DFT results

crystal  symmetry  system  method  remark  result
MnFeBr4  -  sheet  r²SCAN  -  density of states at the Fermi level 0.909 states/eV per atom; spin polarisation near the Fermi level -100 %; largest spin moment on one atom 4.461 μB
rhombohedral TaMnMoP₃  R3, No. 146  lattice parameters set to TaWMoP₃ values  r²SCAN  -  net moment 0.48 μB per atom
tetragonal Na₆O₂ClI  P4/mmm, No. 123  -  PBE  -  mean electron mass 0.31 electron masses
tetragonal Sn₂GeSiTe₈  P4̄2m, No. 111  -  PBEsol  -  volume 31.2 Å³ per atom
monoclinic Al₃B₅N₄P₄  Cm, No. 8  [100] axis strained uniaxially by -1.5%  PBE+D3(BJ)  -  lattice constant a 12.20 Å; lattice constant b 2.808 Å; lattice constant c 11.15 Å; density 2.828 g/cm³; mean distance to the nearest neighbour 1.709 Å; shortest distance from Al to its first shell of neighbours 1.874 Å
tetragonal Mn₂CuZn  P4/mmm, No. 123  -  PBE  not the ground state  volume 13.4 Å³ per atom
trigonal Ga₃P₂As  P3m1, No. 156  -  LDA  -  lowest optical phonon at the zone centre (negative if imaginary) 62.53 cm⁻¹
monoclinic NbTe2  C2/m  at 6 GPa  r²SCAN+D3(BJ)+SOC  -  density of states at the Fermi level 0.344 states/eV per atom
tetragonal Ba₃ZrSn₂O₉  P4/mmm, No. 123  at a pressure of 4 GPa  HSE06@PBE  -  computed band gap 3.44 eV
Ga4As3P  P-43m  -  GFN1-xTB (tight binding)  -  Vickers hardness (empirical estimate) 4.893 GPa; longitudinal speed of sound in a polycrystal 4.699 km/s; transverse speed of sound in a polycrystal 2.625 km/s; elastic Debye temperature 303.3 K
rhombohedral YLuSe₂F₂  R3̄m, No. 166  (0001) in-plane biaxial strain of +1.6%  PBE  -  lattice constant a 4.102 Å; lattice constant c 26.55 Å; density 5.922 g/cm³; mean distance to the nearest neighbour 2.603 Å; shortest distance from F to its first shell of neighbours 2.385 Å; longest distance from F to its first shell of neighbours 2.435 Å
rhombohedral In₅P₃As₂  R3m, No. 160  -  PBE  doubtful  elastic constant C44 24.81 GPa; Poisson's ratio (Hill average) 0.286; Vickers hardness (empirical estimate) 4.102 GPa; longitudinal speed of sound in a polycrystal 4.301 km/s; transverse speed of sound in a polycrystal 2.355 km/s; elastic Debye temperature 258.4 K